{"formula": "ordered ZnSe0.2Te0.8", "sg": "I-4, No. 82", "xc": "PBEsol", "lowest zone-center optical phonon frequency (negative if imaginary) [cm-1]": 63.28}